K5Sr2Sb3 (I4/mmm, No. 139) was studied in PBE0, where its calculated minimum vertical band gap equals 1.681 eV.